| compound | symmetry | case | theory | remark | result |
|---|---|---|---|---|---|
| tetragonal AlTiN2 | I41/amd, tetragonal | phosphorus interstitial, lowest-energy site, P referenced to PH3 with H2 as by-product | PBEsol on rescaled r²SCAN geometries | not checked against measurements; the small cell strains the interstitial, raising its energy | solution energy (without zero-point energy) 7.35 eV; solution energy (with zero-point energy from r2SCAN) 7.21 eV |
| hexagonal BN | - | boron-site carbon neighboring a vacant boron site, at the measured lattice, charge 0, spin 1, about Cs symmetry, nucleus: N with 2 B at 1.39 to 1.41 Å, 2.73 Å from the atom with the most spin | HSE06 | not fully relaxed | principal ¹⁴N hyperfine value (smallest in size) 31.6 MHz; principal ¹⁴N hyperfine value (middle in size) 33.6 MHz; principal ¹⁴N hyperfine value (largest in size) 87.8 MHz; core-polarization part of the isotropic ¹⁴N hyperfine coupling -18.3 MHz |
| pristine m-HfO2(001) | - | ordered monolayer of the carboxylic acid C12H24O3 (R-COOH → RCOO* + H*, R = 11-hydroxyundecyl, H* on a surface anion) | optB88-vdW on rev-vdW-DF2 geometries | not checked against measurements; the surface may rebuild to a lower form; a small difference, which magnifies errors; at one density or more, includes a rearrangement of the surface | reaction energy per added molecule (on going from 2.53 to 3.79 per nm², negative if favourable) -3.7 eV |
| substoichiometric antipolar Pbca Hf0.5Zr0.5O2 missing 1.56% of its oxygen atoms, with the vacancies uncompensated | - | Hf16Zr16O63 SQS supercell, one configuration, matched to the polar phase's (111) plane at +2% biaxial strain, own lowest-energy orientation | r²SCAN+rVV10 | - | volume per cation site 34.08 Å³; mean in-plane stress (positive if tensile) 8.4 GPa |
| reaction of OH⁻(aq) with the low-k SiOCH model cluster Si(CH3)(OH)2-OSiH3 that cleaves the Si–O bond | - | no extra explicit H2O, [etchant] = 1 M, associative mechanism | ωB97M-V/SMD//B3LYP-D4 | this method missed its lab check; with so few waters the barrier may be far off | Gibbs energy barrier at 25 °C (largest rise from the reactants or any minimum reached first) 56.3 kJ/mol; log10 of the Eyring rate per bond in s⁻¹ (25 °C, 1 mol/L of etchant) 2.9 |
| H2 adsorbed on the Al-terminated Al3Ti(110) surface pre-covered by 21.4 H nm⁻² | - | surface cell area 1.4 nm² | RPBE//rev-vdW-DF2 | the same calculation in rev-vdW-DF2 missed its lab check on clean surfaces | adsorption energy (negative if bound) 0.02 eV; change in adsorption energy from the clean surface (positive if weaker) 0.01 eV |
| clean Pt(111) single-crystal surface | - | ordered monolayer of the carboxylic acid C13H10O2 (R-COOH → RCOO* + ½ H2, R = biphenyl-4-yl), surface density 4.28 molecules per nm², 2 in each cell | r²SCAN+rVV10 on rev-vdW-DF2 geometries | this kind of calculation missed its lab check; such changes were mostly too negative | change in work function on coating -2.35 eV |
| NH3-promoted hydrolytic cleavage of the Si–N bond of Si(OSiH3)(NH2)2-NHSiH3 (a cluster representing silicon oxynitride) in water | - | associative attack at 1 molar etchant, with 3 more water molecules included explicitly | ωB97M-V/SMD//B3LYP-D4 | this method missed its lab check | Gibbs energy of the fourth intermediate relative to the separated reactants (adduct, 25 °C) 43.5 kJ/mol; Gibbs energy of the fifth intermediate relative to the separated reactants (adduct, 25 °C) 21.2 kJ/mol; Gibbs energy of the sixth transition state relative to the separated reactants (Si-N breaks, 25 °C) 26.7 kJ/mol; Gibbs energy of the product complex relative to the separated reactants (25 °C) -31.0 kJ/mol |
| surface reaction WOCl4(ad) → WOCl3(ad) + Cl(ad) on the Si termination of tetragonal WSi2(112) in the presence of preadsorbed Si (14.5 atoms per nm²) | - | surface cell area 1.24 nm² | harmonic transition-state theory on r²SCAN+rVV10//rev-vdW-DF2 | the same calculation in rev-vdW-DF2 missed its lab check on clean surfaces' barriers; the surface itself rearranges; the layer rearranges into a lower form than its reference; the search may have missed a lower arrangement of the layer; the barrier may be too low, as DFT didn't follow the whole path | log10 of the forward rate constant in s⁻¹ (200 °C) 10.8; log10 of the forward rate constant in s⁻¹ (300 °C) 11.1; log10 of the forward rate constant in s⁻¹ (400 °C) 11.3; log10 of the backward rate constant in s⁻¹ (300 °C, per site at unit coverages) -0.8; log10 of the reaction probability per collision from the gas (300 °C) 0.0 |
| HfZrO4 | Pc | Rh on Hf's site, net spin 0 μB at charge -1 and 1 μB at charge -2 | DD-r²SCAN | a lower electronic state was found; the host also self-traps holes; such values missed their lab check | emission width at 0 K (hole capture at charge -2) 0.54 eV |
| ReCoB | Pnma | - | RPBE | not checked against measurements; the lattice has imaginary phonons at 295 K in one or more functionals | ballistic conductance per area (across the (111) plane) 0.618 ×10¹⁵ S/m²; ballistic conductance per area (mean over all planes) 0.524 ×10¹⁵ S/m² |
| aqueous [Pt(C2O4)(OH)2(H2O)2] | - | octahedral, singlet, ligand bound by 2 carboxyl O; ligand, in any protonation state: oxalate | ωB97M-V/SMD//B3LYP-D4 with no outer waters | - | HOMO energy -10.383 eV; LUMO energy (may be a diffuse state) -0.396 eV; continuum solvation energy -213.5 kJ/mol; dipole moment 19.58 D |
| rhombohedral AlLaO3 | R-3c, rhombohedral | aluminum-site chromium, net magnetization 2 μB (q = +1), 3 μB (q = 0) | DD-r²SCAN | such values missed their lab check | relaxation energy (charge +1, from the geometry of charge 0) 0.99 eV; Huang Rhys factor (charge +1, from the geometry of charge 0) 18; effective phonon energy (charge +1, along the +1/0 configuration coordinate) 49 meV; relaxation energy (charge 0, from the geometry of charge +1) 1.05 eV; Huang Rhys factor (charge 0, from the geometry of charge +1) 19; effective phonon energy (charge 0, along the +1/0 configuration coordinate) 49 meV |
| baddeleyite (ZrO2) | - | zirconium-site calcium neighboring oxygen-site chlorine, most stable geometry for each charge state | HSE06 | the supercell may bias an open shell's anisotropy; unreliable, as a carrier is only weakly bound; not checked against measurements | change in formation energy at a hydrostatic volume change of -1.5% (charge -2, Fermi level at the valence band top) 249 meV; change in formation energy at a hydrostatic volume change of +1.5% (charge -2, Fermi level at the valence band top) -251 meV; change in formation energy at -2% biaxial strain in the (001) plane (charge -2, Fermi level at the valence band top) 1059 meV; change in formation energy at +2% biaxial strain in the (001) plane (charge -2, Fermi level at the valence band top) -858 meV; change in formation energy at -1% strain under uniaxial stress along [100] (charge -2, Fermi level at the valence band top) 133 meV; change in formation energy at +1% strain under uniaxial stress along [100] (charge -2, Fermi level at the valence band top) -141 meV |
| zincite (ZnO) | - | zinc-site silver neighboring zinc-site sodium, charge 0, spin 1, about Cs symmetry, nucleus: Ag with 4 O at 2.06 to 2.13 Å, part of the defect and with the most spin | r²SCAN on HSE06 geometries | - | net spin on the atom (in its Voronoi cell) 0.538 electrons |
| wurtzite AlN | P63mc | Be on Al's site next to interstitial H, charge 0, C3v symmetry, atom: the defect's H, with 1 N as neighbours | r2SCAN | - | single-atom (Einstein) wavenumber (stiffest axis, with all other atoms held) 3436 cm-1; single-atom (Einstein) wavenumber (middle axis, with all other atoms held) 670 cm-1; single-atom (Einstein) wavenumber (softest axis, with all other atoms held) 628 cm-1 |
| Mo | Im-3m | ordered alloy with Pt on 1 of 16 Mo sites, neutral Mo15Pt cell of symmetry Pm-3m, in tension along [100], other stresses relaxed | r2SCAN | - | strain energy (at 1% tensile strain) 1.6 meV/atom; strain energy (at 2.5% tensile strain) 9.5 meV/atom; strain energy (at 5% tensile strain) 35.7 meV/atom; strain energy (at 7.5% tensile strain) 74.9 meV/atom; strain energy (at 10% tensile strain) 122.8 meV/atom; strain energy (at 11.2% tensile strain) 148.4 meV/atom |
| Hf0.5Zr0.5O2 in the monoclinic P21/c phase, anion-doped with Se on 3.12% of anion sites | - | σ = 0, single SQS configuration, Hf16Zr16O62Se2 | PBEsol | not checked against measurements | energy relative to the polar Pca21 phase -67.1 meV per formula unit |
| nitrogen on the oxygen site near the interface of a-HfO2 on a-InGa3Zn2O8 | - | layer: amorphous InGa3Zn2O8, distance from interface 1: 0.1 Å, bonded atoms: 2 Hf + 1 In | HSE06 | one site in one model; one charge is only metastable; the glass itself may hold the carrier; includes a wider rearrangement of the stack; not converged with the cell's size; this method missed its lab check; includes rebonding | vertical level above valence band of amorphous InGa3Zn2O8 (charge +3 to +2) 3.92 eV; relaxation energy after the vertical transition (charge +3 to +2) 1.00 eV; vertical level above valence band of amorphous InGa3Zn2O8 (charge +2 to +3) 1.44 eV; relaxation energy after the vertical transition (charge +2 to +3) 1.49 eV; mass-weighted displacement ΔQ between the charge states (+3/+2) 4.9 amu^½ Å |
| α-AlF3(01-12), six-coordinated site | - | reaction Al(HCOO)3* → Al vacancy + Al(HCOO)3(g) at a top Al atom (originally bonded to 6 F), 1.92 nm² surface cell | ωB97M-V//r²SCAN+rVV10 | not checked against measurements; a state may be metastable | desorption energy of the etch product 6.56 eV |
| gas-phase abstraction Rh(Me-amd)(CO)2 + O → Rh(CH3NC(CH3)NCH2)(CO)2 + OH | - | Me-amd: N,N'-dimethylacetamidinate | ωB97M-V//ωB97X-D3(BJ) | this method missed its lab check on transition metals' reaction enthalpies | reaction enthalpy at 298 K -72.8 kJ/mol; Gibbs energy of reaction at 100 °C and 1 bar -79.2 kJ/mol; Gibbs energy of reaction at 200 °C and 1 bar -81.4 kJ/mol; Gibbs energy of reaction at 300 °C and 1 bar -83.8 kJ/mol; Gibbs energy of reaction at 400 °C and 1 bar -86.3 kJ/mol |
| zinc-blende SiGe | - | manganese interstitial, an ordered alloy, charge 0, spin 3/2, about C3v symmetry, nucleus: Mn with 4 Si at 2.43 to 2.53 Å and 6 Ge at 2.77 to 2.86 Å, part of the defect and with the most spin | PBEsol on HSE06 geometries | the ground state is unsure | net spin on the atom (in its Voronoi cell) 2.893 electrons |
| β-Si3N4(0001) surface with 6.0 NH2/nm² and 6.0 NH/nm² | - | reaction N-ZrCl2(NH2)* + NH3 → N-ZrCl(NH2)2* + HCl (co-reactant's ligand exchange; following N-H* + ZrCl4 → N-ZrCl3* + HCl and then N-ZrCl3* + NH3 → N-ZrCl2(NH2)* + HCl; the grafted Zr is bonded to one N and three NH2 of the surface), 1.50 nm² supercell | transition-state theory on RPBE//r²SCAN+rVV10 | r2SCAN+rVV10 missed its lab check on barriers; the products lie above the transition state | log10 of the rate constant of crossing the barrier in s⁻¹ (from the adsorbed state, 300 °C) -0.4; log10 of the rate constant of crossing the barrier in s⁻¹ (from the adsorbed state, 400 °C) 1.3 |
| bare β-Mo2N(001) | - | ordered monolayer of the carboxylic acid C19H38O2 (R-COOH → RCOO* + ½ H2, R = octadecyl), 3.69 molecules per nm², 2 per cell | rev-vdW-DF2 | r2SCAN+rVV10's magnetism here may be an artefact | number of gauche bonds in the tails 0 per cell; mean number of bonds to the surface 2 per molecule; mean bond length from the molecule's O to the surface's Mo 2.12 Å |
| reaction Cu(P(CH3)3)(Cp)* + H* → Cu(P(CH3)3)* + CpH* on Cu(111) | - | - | optB88-vdW//rev-vdW-DF2 | this method puts whole depositions too far uphill | reaction energy (each species adsorbed separately) 0.13 eV |
| amorphous Ga-Zn-O with Ga:Zn = 2:1 | - | O atom (bonded to 2 Ga and 1 Zn; 2.85 Å from the defect) at an O vacancy holding one H (charge -1; as H on metal; the missing O was bonded to 2 Ga and 2 Zn; nearest metals Ga at 1.6 Å, Ga at 2.1 Å, Zn at 2.4 Å, Zn at 3.3 Å and Zn at 3.4 Å) | r2SCAN | not checked against measurements; a learned potential made the glass; metals trap two of the electrons; includes a lasting rearrangement of the glass; without the cell's charged background, about 0.2 eV higher per unit of positive charge; with the core hole its sign may differ | initial-state O 1s binding-energy shift (relative to its element's mean in the defect-free film) -0.52 eV; initial-state O 1s binding-energy shift (relative to the same atom without the defect) -0.07 eV |
| the reaction AlH2(N(CH3)2)* → AlH(N(CH3)2)* + H* on Al-terminated NiAl(100) | - | - | rev-vdW-DF2 | - | Al-H distance in the transition state (breaking bond) 2.98 Å; magnitude of the transition state's imaginary frequency (rigid slab) 438 cm-1; net Bader charge on the adsorbate in the transition state -1.63 e; zero-point correction to the forward barrier -0.06 eV |
| gas-phase dissociative ionization e⁻ + GaMePh → GaMe + Ph⁺ + 2 e⁻ | - | - | CCSD(T)//ωB97X-D3(BJ) | not checked against measurements | thermochemical threshold energy at 0 K 10.12 eV |
| InGaZnO4 in a low-density amorphous state at 5.53 g/cm³ | - | Ga atom (bonded to 4 O; 3.93 Å from the defect) at an O vacancy with one H 2.7 Å away (charge -1; as H on metal; the missing O was bonded to 2 In and 1 Zn; the metals nearest to the vacant site are Zn at 1.7 Å, In at 1.7 Å, In at 2.3 Å, Zn at 3.2 Å and In at 3.3 Å) | LAK on r²SCAN geometries | such values missed their lab check; a learned potential made the glass; metals trap two of the electrons, and in HSE06 such forms are almost never as stable as charge +1 | quadrupole coupling C_Q of ⁷¹Ga 15.2 MHz |
| anatase-type TiO2–HfO2 superlattice with (100) stacking | - | 2 and 2 cation planes in turn, stress-free, space group Pmna, the ideal anatase cell's axes, single domain at 0 K and fixed strain | LDA | the same calculation in r2SCAN+rVV10 missed its lab check; functionals give different space groups | lowest principal static permittivity 20.4; middle principal static permittivity 23.7; highest principal static permittivity 81.6 |
| amorphous In-Zn-O with In:Zn = 1:5 | - | Zn atom (bonded to 4 O; 3.56 Å from the defect) at an O vacancy (charge 0; the missing O was bonded to 2 In and 2 Zn; nearest metals Zn at 1.7 Å, In at 1.9 Å, In at 2.3 Å, Zn at 2.3 Å and Zn at 2.9 Å) | r2SCAN | such values missed their lab check; a learned potential made the glass; it may ionize in a larger cell | quadrupole coupling C_Q of ⁶⁷Zn 18.6 MHz; field-gradient asymmetry η 0.78 |
| sapphire (Al2O3) | - | aluminum-site germanium neighboring an oxygen self-interstitial, charge 0, spin 1/2, about C1 symmetry, nucleus: O with 1 O at 1.85 Å and 3 Al at 1.85 to 2.01 Å, part of the defect and with the most spin | PBEsol on HSE06 geometries | this charge is never the stable one | isotropic ¹⁷O hyperfine coupling a -43.9 MHz; axial ¹⁷O hyperfine coupling b (A∥ = a + 2b) -83.1 MHz; quadrupole coupling eQVzz/h of ¹⁷O -5.72 MHz; net spin on the atom (in its Voronoi cell) 0.477 electrons |